First-principles data

According to DFT-PBEsol, the band of the scissor of SiH2 bonded to Cl and O (one mode per cell) at the reacting site after the step O-SiMe3* + SiH2Cl2 → O-SiH2Cl* + SiMe3Cl (earlier: SiMe3(NMe2) binds at O-H and loses NMe2 as HNMe2) on α-cristobalite SiO2(101) surface with 4.9 single silanol groups per nm² (1.6 nm² surface cell) (remark: not checked against measurements; the product may have lower forms) has an IR intensity per cell with the field normal to the surface of 83 km/mol.